Simulation summary

[Mo(OH)₃(H₂O)₃] in aqueous solution, octahedral, quartet
functional: ωB97M-V/SMD//B3LYP-D4 with no outer waters
Wiberg bond order of the Mo–hydroxide bond: 0.60
smallest WBI between Mo and a coordinated water molecule: 0.24
largest Mo–O(water) Wiberg bond index: 0.25